First-principles data

Formula & Space group & Case & Theory & Remark & Result \\
\hline
the sublimation 1/2 Ti2(C7H17N2O)4O2(s) → TiC14H34N4O3(g) (C7H17N2O has SMILES CN(C)CC([O-])CN(C)C) & - & molecular crystal, space group C2/c, 2 formula units per primitive cell, an ordered model of a disordered crystal & PBE0-D4//rev-vdW-DF2 & the same calculation in rev-vdW-DF2 missed its lab check on differences between like compounds & static sublimation energy (no vibrations) 187.8 kJ/mol; sublimation enthalpy at 298 K (estimated as the static energy minus 2RT) 182.8 kJ/mol \\
clean GaN(10$\bar{1}$0) with one Si atom substituted at the nearest same-type surface site not bonded to the reaction site & - & reaction Ga(CH3)3(g) → Ga(CH3)2* + CH3* (dissociative adsorption; Ga(CH3)2 goes to the N atom and CH3 to the Ga atom) at two bonded surface atoms (bare Ga and bare N), 1.32 nm² supercell & rev-vdW-DF2//r²SCAN+rVV10 & not checked against measurements & reaction energy (from the separated reactants to the product) -2.33 eV \\
gaseous Ti(OH)3Br & - & - & ωB97X-D3(BJ) & - & dipole moment 3.62 D \\
AlN:Ga,Lu (4.17 and 4.17 cat%, respectively), layered hexagonal structure with the layers fixed flat & - & zero pressure, one Al$_{44}$Ga$_{2}$Lu$_{2}$N$_{48}$ SQS & HSE06 on r²SCAN+rVV10 geometries & this method missed its lab check & computed band gap (counting any defect levels) 4.34 eV \\
antipolar Pbca-HfO$_{2}$ with 6.25% of the host cations replaced by yttrium and 6.25% by tantalum & - & epitaxially strained to the (001) plane of the polar phase at -2% biaxial strain, in its own lowest-energy orientation, single Hf$_{28}$Y$_{2}$Ta$_{2}$O$_{64}$ SQS & DFT (LDA) & not checked against measurements & shortest edge of the pseudocubic cell 4.889 Å; middle edge of the pseudocubic cell 5.085 Å; longest edge of the pseudocubic cell 5.187 Å \\
gallium zinc oxide (amorphous, 1 Ga per 2 Zn) & - & Zn atom (bonded to 4 O; 3.84 Å from the defect) (the lower in coupling of 2 such) at an O vacancy (charge 0; the missing O was bonded to 4 Zn; nearest metals Zn at 1.5 Å, Zn at 1.6 Å, Zn at 1.9 Å, Zn at 2.2 Å and Zn at 3.1 Å) & HSE06 on r²SCAN geometries & such values missed their lab check; a learned potential made the glass & quadrupole coupling C_Q of ⁶⁷Zn 24.6 MHz \\
HZO & Pc, #7 & La-Y pair (La$_{\mathrm{Zr}}$–Y$_{\mathrm{Zr}}$), polar orthorhombic phase, Hf and Zr in alternate (001) planes, charge -1, spin 1/2, about C1 symmetry, nucleus: Zr with 7 O at 2.05 to 2.21 Å, 3.11 Å from the atom with the most spin & DFT-HSE06 & this charge is never the stable one; the isotropic part lacks core polarization & axial ⁹¹Zr hyperfine coupling b (A∥ = a + 2b) 0.16 MHz \\
monoclinic zirconium dioxide & P2$_{1}$/c, #14 & Nb-Sc pair (Nb$_{\mathrm{Zr}}$–Sc$_{\mathrm{Zr}}$), charge 0, atom: O with 1 Nb at 1.88 Å, 1 Sc at 2.17 Å and 1 Zr at 2.22 Å, 1.9 Å from the defect & DFT-r2SCAN & - & Bader charge of O (ground state) -1.19 e; change in the Bader charge of O (from the perfect crystal) 0.11 e \\
indium gallium oxide (amorphous, 2 In per 1 Ga) & - & Ga atom (bonded to 4 O; to 5 O without the defect; 2.12 Å from the defect) at an O vacancy (charge +2; the missing O was bonded to 1 In and 2 Ga; nearest metals Ga at 2.1 Å, In at 2.2 Å, Ga at 2.6 Å, Ga at 2.8 Å and In at 3.6 Å) & HSE06 on r²SCAN geometries & such values missed their lab check; a learned potential made the glass; includes a lasting rearrangement of the glass & quadrupole coupling C_Q of ⁷¹Ga 37.7 MHz \\
SnS-type monolayer PbGeSe$_{2}$ with Ge and Se in the upper half and Pb and Se in the lower half & - & polar initial guess, then relaxed & r²SCAN+rVV10 & not checked against measurements; another form is lower than the polar one & lattice constant along the armchair axis 4.494 Å; lattice constant along the zigzag axis 4.088 Å; thickness between its outer atomic planes 2.75 Å; polar displacement of the metals along the armchair axis 0.379 Å; in-plane 2D polarization 304 pC/m; electrostatic potential step (vacuum above minus below) -1.106 V \\
the reaction SiH3CH3* → SiH2CH3* + H* on Ni/Si-terminated NiSi(111) precovered with 1.9 Me-amd per nm² & - & 1.54 nm² cell, Me-amd: N,N'-dimethylacetamidinate & optB88-vdW//rev-vdW-DF2 & the same calculation in rev-vdW-DF2 missed its lab check on clean surfaces' barriers; the layer rearranges into a higher form than its reference, and a lower one may exist; the search may have missed a lower arrangement of the layer & reverse activation barrier from the separately adsorbed products 1.39 eV \\
hydroxylated β-Ga$_{2}$O$_{3}$(010) with 5.8 terminal OH nm⁻² plus 5.8 bridging OH nm⁻² & - & reaction O-H* + SiH2Cl2 → O-SiH2Cl* + HCl (first ligand exchange), cell area 1.37 nm² & HSE06-D3(BJ)//r²SCAN+rVV10 & not checked against measurements & reaction energy (from the separated reactants to the separated products, at the best site found) -0.55 eV \\
F⁻ attack on the Si-N bond of Si(NH$_{2}$)$_{2}$-NH in the Si(NH$_{2}$)$_{2}$NH(SiH$_{2}$NH)$_{3}$ ring, a silicon nitride cluster model, in water & - & 3 additional explicit H₂O, etchant at 1 mol L⁻¹, associative reaction path & r²SCAN-D4/SMD//B3LYP-D4 & this method missed its lab check & Gibbs energy of the reactant complex relative to the separated reactants (25 °C) 18.9 kJ/mol; Gibbs energy of the first transition state relative to the separated reactants (Si-F forms, 25 °C) 66.1 kJ/mol; Gibbs energy of the first intermediate relative to the separated reactants (adduct, 25 °C) 28.4 kJ/mol; Gibbs energy of the second transition state relative to the separated reactants (H transfer, 25 °C) 73.0 kJ/mol; Gibbs energy of the second intermediate relative to the separated reactants (adduct, 25 °C) 72.7 kJ/mol; Gibbs energy of the third intermediate relative to the separated reactants (adduct, 25 °C) 73.0 kJ/mol \\
CHC(O)O/Rh(100) & - & - & rev-vdW-DF2 & - & net Bader charge on the adsorbate -0.76 e; work function change on adsorption (one adsorbate per 1.16 nm²) 0.59 eV; highest harmonic wavenumber of the adsorbate 2964 cm-1 \\
gas-phase dissociative electron attachment e⁻ + CrO2Et2 → Cr(O)Et2 + O⁻ & - & - & r²SCAN-D4//ωB97X-D3(BJ) & not checked against measurements; the double hybrid and the other functionals disagree & thermochemical threshold energy at 0 K 4.40 eV \\
the aqueous cleavage of the Ge-O bond of Ge(OH)3-OH by OH⁻ & - & 3 further explicit waters, etchant at 1 mol/L, associative path & PBE0-D3(BJ)/SMD//B3LYP-D4 & this method missed its lab check & Gibbs energy of the reactant complex relative to the separated reactants (25 °C) -6.2 kJ/mol; Gibbs energy of the first transition state relative to the separated reactants (Ge-O forms and H transfer, 25 °C) 26.8 kJ/mol; Gibbs energy of the intermediate relative to the separated reactants (adduct, 25 °C) -7.5 kJ/mol; Gibbs energy of the second transition state relative to the separated reactants (Ge-O breaks and 2 H transfers, 25 °C) 28.9 kJ/mol; Gibbs energy of the product complex relative to the separated reactants (25 °C) -5.5 kJ/mol \\